{"compound": "(100)-oriented Sr₂NbO₄ surface", "space_group": "I4/mmm, tetragonal", "system": "thickness t = 4.0 Å", "method": "PBEsol+DMFT", "largest screened d-shell local moment in the paramagnetic phase [μ_B]": 0.326, "largest instantaneous d-shell magnetic moment [μ_B]": 1.448, "mass enhancement m*/m": 1.329}
{"compound": "RuCo₆", "space_group": "R3̄m, rhombohedral", "system": "Ni-on-Ru substitution (NiRu), 25% Ni substitution", "method": "PBEsol+DMFT", "largest screened d-shell local moment in the paramagnetic phase [μ_B]": 0.717, "largest instantaneous d-shell magnetic moment [μ_B]": 1.610}
{"compound": "BaLaNiO₄", "space_group": "Cmcm, orthorhombic", "method": "PBEsol+DMFT", "largest screened d-shell local moment in the paramagnetic phase [μ_B]": 0.558, "largest instantaneous d-shell magnetic moment [μ_B]": 1.360, "mass enhancement m*/m": 2.456}
{"compound": "KFeTi₂O₆", "space_group": "C2/c, monoclinic", "method": "PBEsol+DMFT", "remark": "not the ground state", "largest screened d-shell local moment in the paramagnetic phase [μ_B]": 4.607, "largest instantaneous d-shell magnetic moment [μ_B]": 4.646}
{"compound": "BaMn₂Sn₂", "space_group": "I4/mmm, tetragonal", "method": "PBEsol+DMFT", "largest screened d-shell local moment in the paramagnetic phase [μ_B]": 3.566, "largest instantaneous d-shell magnetic moment [μ_B]": 3.693}
{"compound": "Zr₂Pt₉Sn", "space_group": "P4/mmm, tetragonal", "system": "Ni-on-Pt substitution (NiPt) (site 2 of 4), 1 of 18 replaced", "method": "PBEsol+DMFT", "largest screened d-shell local moment in the paramagnetic phase [μ_B]": 0.067, "largest instantaneous d-shell magnetic moment [μ_B]": 1.011}
{"compound": "Co2NiAl", "space_group": "I-4m2", "system": "(100) surface, 3.6 Å film", "method": "PBEsol+DMFT", "largest screened d-shell local moment in the paramagnetic phase [μ_B]": 0.903, "largest instantaneous d-shell magnetic moment [μ_B]": 1.615, "mass enhancement m*/m": 2.353}
{"compound": "TiTaCo6", "space_group": "Pmm2", "method": "PBEsol+DMFT", "largest screened d-shell local moment in the paramagnetic phase [μ_B]": 0.550, "largest instantaneous d-shell magnetic moment [μ_B]": 1.612, "mass enhancement m*/m": 1.803}
{"compound": "Mg9Si5", "space_group": "P63/m", "system": "Co substituting for Mg (4-fold site), 1 in 18", "method": "PBEsol+DMFT", "largest screened d-shell local moment in the paramagnetic phase [μ_B]": 0.347, "largest instantaneous d-shell magnetic moment [μ_B]": 1.391}
{"compound": "CaFe₂SiP", "space_group": "I4mm, tetragonal", "system": "neutral Si-on-Fe antisite (SiFe), periodic cell with 25 atoms", "method": "PBEsol+DMFT", "largest screened d-shell local moment in the paramagnetic phase [μ_B]": 0.362, "largest instantaneous d-shell magnetic moment [μ_B]": 1.702}
{"compound": "NiO", "space_group": "R-3m", "method": "PBEsol+DMFT", "largest screened d-shell local moment in the paramagnetic phase [μ_B]": 1.877, "largest instantaneous d-shell magnetic moment [μ_B]": 1.908}
{"compound": "NiSiO3", "space_group": "C2/c", "system": "(001) surface, 9.7 Å film", "method": "PBEsol+DMFT", "largest screened d-shell local moment in the paramagnetic phase [μ_B]": 1.907, "largest instantaneous d-shell magnetic moment [μ_B]": 1.932}
{"compound": "Sr₃HfNb₂O₉", "space_group": "P4/mmm, tetragonal", "system": "neutral vacancy on the Sr sublattice (VSr) (site 1 of 2), periodic cell with 30 atoms", "method": "PBEsol+DMFT", "largest screened d-shell local moment in the paramagnetic phase [μ_B]": 0.177, "largest instantaneous d-shell magnetic moment [μ_B]": 1.424}
{"compound": "(100)-oriented CoCu₅Al surface", "space_group": "I4mm, tetragonal", "system": "thickness t = 5.2 Å", "method": "PBEsol+DMFT", "remark": "doubtful: the cells may differ in a second way, such as a distortion that only some of them made, so their differences needn't come from the stated change", "largest screened d-shell local moment in the paramagnetic phase [μ_B]": 1.461, "largest instantaneous d-shell magnetic moment [μ_B]": 1.786}
{"compound": "TiCu₂", "space_group": "Fd3̄m, cubic", "system": "Ta-on-Ti substitution (TaTi), 1 of 8 replaced", "method": "PBEsol+DMFT", "largest screened d-shell local moment in the paramagnetic phase [μ_B]": 0.961, "largest instantaneous d-shell magnetic moment [μ_B]": 1.853}
{"compound": "Hf₃Mn₂Ir", "space_group": "P4/mmm, tetragonal", "method": "PBEsol+DMFT", "largest screened d-shell local moment in the paramagnetic phase [μ_B]": 0.445, "largest instantaneous d-shell magnetic moment [μ_B]": 1.870}
{"compound": "Cu₄NiSi₂S₇", "space_group": "P1, triclinic", "system": "Ga-on-Si substitution (GaSi), 1 of 4 replaced", "method": "PBEsol+DMFT", "largest screened d-shell local moment in the paramagnetic phase [μ_B]": 0.628, "largest instantaneous d-shell magnetic moment [μ_B]": 1.084}
{"compound": "CaRhSiN", "space_group": "P4/nmm, tetragonal", "method": "PBEsol+DMFT", "largest screened d-shell local moment in the paramagnetic phase [μ_B]": 0.015, "largest instantaneous d-shell magnetic moment [μ_B]": 1.061, "mass enhancement m*/m": 1.034}
{"compound": "Sc2TiZn6", "space_group": "P6/mmm", "system": "(10-10) surface, 12.8 Å film", "method": "PBEsol+DMFT", "largest screened d-shell local moment in the paramagnetic phase [μ_B]": 0.688, "largest instantaneous d-shell magnetic moment [μ_B]": 1.875, "mass enhancement m*/m": 1.247}
{"compound": "Ni₂PtF₈", "system": "(001)-cut slab, slab thickness of about 8 Å, indexed in the ordered cell, F atoms nearest the surface replaced with H", "method": "PBEsol+DMFT", "largest screened d-shell local moment in the paramagnetic phase [μ_B]": 1.938, "largest instantaneous d-shell magnetic moment [μ_B]": 1.956}
{"compound": "NiCuAl2", "space_group": "Fm-3m", "system": "(110) surface, 4.1 Å film", "method": "PBEsol+DMFT", "largest screened d-shell local moment in the paramagnetic phase [μ_B]": 0.037, "largest instantaneous d-shell magnetic moment [μ_B]": 0.941, "mass enhancement m*/m": 1.110}
{"compound": "Co₄Ni", "system": "(110)-cut slab, ~8 Å slab cut parallel to {210} of the cubic parent structure, with Ru occupying the outermost Co sites", "method": "PBEsol+DMFT", "largest screened d-shell local moment in the paramagnetic phase [μ_B]": 0.793, "largest instantaneous d-shell magnetic moment [μ_B]": 1.718, "mass enhancement m*/m": 2.003}
{"compound": "Tl₃FeCl₅", "space_group": "Fmmm, orthorhombic", "method": "PBEsol+DMFT", "largest screened d-shell local moment in the paramagnetic phase [μ_B]": 3.830, "largest instantaneous d-shell magnetic moment [μ_B]": 3.853}
{"compound": "Nb₄InC₂O", "space_group": "P6̄m2, hexagonal", "system": "neutral vacancy on the In sublattice (VIn), periodic cell with 32 atoms", "method": "PBEsol+DMFT", "largest screened d-shell local moment in the paramagnetic phase [μ_B]": 0.064, "largest instantaneous d-shell magnetic moment [μ_B]": 1.698}
{"compound": "V8SeS3", "space_group": "I4mm", "method": "PBEsol+DMFT", "largest screened d-shell local moment in the paramagnetic phase [μ_B]": 0.239, "largest instantaneous d-shell magnetic moment [μ_B]": 1.877, "mass enhancement m*/m": 1.287}
{"compound": "Sc₄C₃", "space_group": "I4̄3d, cubic", "system": "Ru-on-Sc substitution (RuSc), 1 of 16 replaced", "method": "PBEsol+DMFT", "largest screened d-shell local moment in the paramagnetic phase [μ_B]": 0.191, "largest instantaneous d-shell magnetic moment [μ_B]": 1.474}
{"compound": "NbCo7", "space_group": "Fm-3m", "method": "PBEsol+DMFT", "largest screened d-shell local moment in the paramagnetic phase [μ_B]": 0.657, "largest instantaneous d-shell magnetic moment [μ_B]": 1.728}
{"compound": "MnCo₂Ge", "space_group": "Fm3̄m, cubic", "system": "Au-on-Ge substitution (AuGe), 1 of 8 replaced", "method": "PBEsol+DMFT", "largest screened d-shell local moment in the paramagnetic phase [μ_B]": 3.469, "largest instantaneous d-shell magnetic moment [μ_B]": 3.638}
{"compound": "Y₂NiAs₂", "space_group": "P6₃/mmc, hexagonal", "system": "Er-on-Y substitution (ErY), 1 of 12 replaced", "method": "PBEsol+DMFT", "largest screened d-shell local moment in the paramagnetic phase [μ_B]": 0.035, "largest instantaneous d-shell magnetic moment [μ_B]": 0.957}
{"compound": "Co2B", "space_group": "I4/mcm", "system": "P substituting for B, 1 in 8", "method": "PBEsol+DMFT", "largest screened d-shell local moment in the paramagnetic phase [μ_B]": 0.484, "largest instantaneous d-shell magnetic moment [μ_B]": 1.501}
{"compound": "Ca6NbO8", "space_group": "I4/mmm", "system": "neutral O vacancy (6-fold site), 30-atom cell", "method": "PBEsol+DMFT", "largest screened d-shell local moment in the paramagnetic phase [μ_B]": 0.869, "largest instantaneous d-shell magnetic moment [μ_B]": 1.478}
{"compound": "CaFe2Al3", "space_group": "Cmcm", "method": "PBEsol+DMFT", "largest screened d-shell local moment in the paramagnetic phase [μ_B]": 1.174, "largest instantaneous d-shell magnetic moment [μ_B]": 2.024}